Calculated properties

Within LAK on r2SCAN geometries, a Zn atom (bonded to 4 O; 3.04 Å from the defect) at interstitial H (charge -1; as H on metal; nearest metals In at 1.8 Å, In at 2.0 Å, Zn at 3.0 Å, Zn at 3.0 Å and Zn at 3.2 Å) in a-In–Ga–Zn–O with cation ratio In:Ga:Zn = 1:1:4 (remark: such values missed their lab check; a learned potential made the glass; usually not the lowest form at this charge; includes a lasting rearrangement of the glass) is found to have a C_Q(⁶⁷Zn) of -9.6 MHz. A Zn atom (bonded to 4 O at 1.96 to 2.06 Å) in amorphous InGaZnO4 (defect-free, quenched sample 6) was studied in r2SCAN with semicore states (remark: such values missed their lab check; a learned potential made the glass), where its C_Q(⁶⁷Zn) equals -15.6 MHz. A Zn atom (bonded to 4 O; 3.07 Å from the defect) at interstitial H (charge -1; as H on metal; nearest metals Zn at 1.7 Å, Zn at 1.8 Å, Ga at 2.2 Å, Zn at 2.9 Å and Zn at 3.1 Å) in amorphous In-Ga-Zn oxide (In:Ga:Zn = 1:1:2) was studied in LAK on r2SCAN geometries (remark: such values missed their lab check; a learned potential made the glass; usually not the lowest form at this charge; includes a lasting rearrangement of the glass), where its C_Q(⁶⁷Zn) equals 24.1 MHz. Within HSE06 on r2SCAN geometries, a Zn atom (bonded to 4 O; 3.78 Å from the defect) at interstitial H (charge -1; as a hydroxyl; nearest metals Zn at 2.5 Å, Zn at 2.6 Å, Zn at 2.7 Å, Zn at 3.0 Å and Zn at 3.0 Å) in a-Ga-Zn-O (cation ratio Ga:Zn = 1:5) (remark: such values missed their lab check; a learned potential made the glass; it may ionize in a larger cell; metals trap two of the electrons, and in HSE06 such forms are almost never as stable as charge +1) is found to have a C_Q(⁶⁷Zn) of -19.3 MHz. Within HSE06 on r2SCAN geometries, a Zn atom (bonded to 4 O; 3.06 Å from the defect) at an O vacancy (charge +2; the missing O was bonded to 3 In; nearest metals In at 2.3 Å, In at 2.4 Å, In at 2.7 Å, Ga at 3.0 Å and Zn at 3.1 Å) in a-In–Ga–Zn–O with cation ratio In:Ga:Zn = 4:2:3 (remark: such values missed their lab check; a learned potential made the glass; includes a lasting rearrangement of the glass) is found to have a C_Q(⁶⁷Zn) of 23.6 MHz. Within LAK on r2SCAN geometries, a Zn atom (with a share of the trapped electrons; neighbours O at 2.01, 2.05 and 2.21 Å; nearest metal Zn at 2.68 Å; 2.54 Å from the defect) at interstitial H (charge -1; as a hydroxyl; nearest metals In at 2.3 Å, Zn at 2.4 Å, Zn at 2.5 Å, Zn at 2.5 Å and Zn at 2.6 Å) in a-In-Zn-O (cation ratio In:Zn = 1:5) (remark: such values missed their lab check; a learned potential made the glass; metals trap two of the electrons, and in HSE06 such forms are almost never as stable as charge +1) is found to have a C_Q(⁶⁷Zn) of 21.3 MHz and an electric field gradient asymmetry parameter of 0.29. Within LAK on r2SCAN geometries, a Zn atom (bonded to 4 O at 1.90 to 2.05 Å) in a-In–Ga–Zn–O with cation ratio In:Ga:Zn = 2:1:1 (defect-free, melt-quenched sample 2) (remark: such values missed their lab check; a learned potential made the glass; the sign means little, as η is near 1) is found to have a C_Q(⁶⁷Zn) of 16.1 MHz. Within HSE06 on r2SCAN geometries, a Zn atom (bonded to 4 O at 1.91 to 2.05 Å) in a-In-Zn-O (cation ratio In:Zn = 2:1) (defect-free, melt-quenched sample 1) (remark: such values missed their lab check; a learned potential made the glass) is found to have a C_Q(⁶⁷Zn) of 19.8 MHz. Within HSE06 on r2SCAN geometries, a Zn atom (bonded to 4 O at 1.92 to 2.02 Å) in a-In–Ga–Zn–O with cation ratio In:Ga:Zn = 2:1:2 (defect-free, melt-quenched sample 1) (remark: such values missed their lab check; a learned potential made the glass) is found to have a C_Q(⁶⁷Zn) of 22.1 MHz. A Zn atom (bonded to 5 O; 2.91 Å from the defect) at an O vacancy holding two H (charge +2; as one H on metal and a hydroxyl; the missing O was bonded to 3 Ga; nearest metals Ga at 1.6 Å, Ga at 2.0 Å, Ga at 2.3 Å, Zn at 3.1 Å and Ga at 3.2 Å) in a-Ga-Zn-O (cation ratio Ga:Zn = 2:1) was studied in HSE06 on r2SCAN geometries (remark: such values missed their lab check; a learned potential made the glass; the sign means little, as η is near 1), where its C_Q(⁶⁷Zn) equals -16.8 MHz. A Zn atom (bonded to 4 O; 3.98 Å from the defect) at an O vacancy (charge +2; the missing O was bonded to 1 Ga and 2 Zn; nearest metals Zn at 1.9 Å, Ga at 2.4 Å, Zn at 2.5 Å, Ga at 2.8 Å and Zn at 3.6 Å) in a-In–Ga–Zn–O with cation ratio In:Ga:Zn = 1:3:6 was studied in DFT-r2SCAN (remark: such values missed their lab check; a learned potential made the glass; the sign means little, as η is near 1), where its C_Q(⁶⁷Zn) equals 21.2 MHz and its electric field gradient asymmetry parameter equals 0.99. A Zn atom (bonded to 5 O; to 4 O without the defect; 2.76 Å from the defect) at interstitial H (charge -1; as a hydroxyl; nearest metals Zn at 2.3 Å, Zn at 2.4 Å, Zn at 2.8 Å, Zn at 2.8 Å and In at 2.8 Å) in a-In–Ga–Zn–O with cation ratio In:Ga:Zn = 5:1:6 was studied in LAK on r2SCAN geometries (remark: such values missed their lab check; a learned potential made the glass; it may ionize in a larger cell; metals trap two of the electrons, and in HSE06 such forms are almost never as stable as charge +1; includes a lasting rearrangement of the glass), where its C_Q(⁶⁷Zn) equals 9.6 MHz. A Zn atom (bonded to 4 O; 3.84 Å from the defect) at an O vacancy holding one H (charge -1; as H on metal; the missing O was bonded to 4 Zn; nearest metals Zn at 1.3 Å, Zn at 1.7 Å, Zn at 1.7 Å, Zn at 2.8 Å and In at 3.3 Å) in a-In-Zn-O (cation ratio In:Zn = 1:3) was studied in DFT-r2SCAN (remark: such values missed their lab check; a learned potential made the glass; it may ionize in a larger cell; metals trap two of the electrons, and in HSE06 such forms are almost never as stable as charge +1; includes a lasting rearrangement of the glass), where its C_Q(⁶⁷Zn) equals -23.7 MHz and its electric field gradient asymmetry parameter equals 0.28. Within DFT-r2SCAN, a Zn atom (bonded to 4 O; to 5 O without the defect; 2.07 Å from the defect) at an O vacancy holding one H (charge +1; as H on metal; the missing O was bonded to 1 In and 3 Zn; nearest metals Zn at 2.0 Å, Zn at 2.1 Å, Zn at 2.4 Å, In at 2.5 Å and In at 3.0 Å) in amorphous In-Ga-Zn oxide (In:Ga:Zn = 3:1:1) (remark: such values missed their lab check; a learned potential made the glass) is found to have a C_Q(⁶⁷Zn) of -18.0 MHz and an electric field gradient asymmetry parameter of 0.66. Within DFT-r2SCAN, a Zn atom (bonded to 4 O at 1.94 to 1.99 Å) in a-In–Ga–Zn–O with cation ratio In:Ga:Zn = 3:1:2 (defect-free, melt-quenched sample 1) (remark: such values missed their lab check; a learned potential made the glass) is found to have a C_Q(⁶⁷Zn) of 10.1 MHz and an electric field gradient asymmetry parameter of 0.33. A Zn atom (bonded to 4 O; 3.03 Å from the defect) at interstitial H (charge +1; as a hydroxyl; nearest metals Zn at 2.6 Å, In at 2.8 Å, Zn at 2.8 Å, In at 2.9 Å and Ga at 3.0 Å) in a-In–Ga–Zn–O with cation ratio In:Ga:Zn = 5:1:3 was studied in DFT-r2SCAN (remark: such values missed their lab check; a learned potential made the glass; includes a lasting rearrangement of the glass), where its C_Q(⁶⁷Zn) equals 23.5 MHz and its electric field gradient asymmetry parameter equals 0.56. Within DFT-r2SCAN, a Zn atom (bonded to 4 O; 3.82 Å from the defect) at an O vacancy (charge +2; the missing O was bonded to 1 In, 1 Ga and 1 Zn; nearest metals Zn at 2.4 Å, In at 2.9 Å, Ga at 3.2 Å, Ga at 3.3 Å and Ga at 3.4 Å) in a-In–Ga–Zn–O with cation ratio In:Ga:Zn = 1:3:2 (remark: such values missed their lab check; a learned potential made the glass) is found to have a C_Q(⁶⁷Zn) of 25.0 MHz and an electric field gradient asymmetry parameter of 0.79. Within r2SCAN with semicore states, a Zn atom (bonded to 4 O at 1.84 to 2.33 Å) in a-Ga-Zn-O (cation ratio Ga:Zn = 1:1) (defect-free, melt-quenched sample 2) (remark: such values missed their lab check; a learned potential made the glass) is found to have a C_Q(⁶⁷Zn) of -39.6 MHz. Within HSE06 on r2SCAN geometries, a Zn atom (bonded to 4 O; to 3 O without the defect; 2.67 Å from the defect) at interstitial H (charge +1; as a hydroxyl; nearest metals Zn at 2.3 Å, Zn at 2.3 Å, Zn at 2.7 Å, Zn at 2.7 Å and Ga at 2.8 Å) in a-In–Ga–Zn–O with cation ratio In:Ga:Zn = 2:1:3 (remark: such values missed their lab check; a learned potential made the glass) is found to have a C_Q(⁶⁷Zn) of 36.1 MHz. Within LAK on r2SCAN geometries, a Zn atom (bonded to 4 O; 2.98 Å from the defect) at an O vacancy holding one H (charge +1; as H on metal; the missing O was bonded to 4 Zn; nearest metals Zn at 1.8 Å, Zn at 2.0 Å, Zn at 2.5 Å, Zn at 3.0 Å and Ga at 3.0 Å) in a-Ga-Zn-O (cation ratio Ga:Zn = 1:2) (remark: such values missed their lab check; a learned potential made the glass) is found to have a C_Q(⁶⁷Zn) of 23.0 MHz.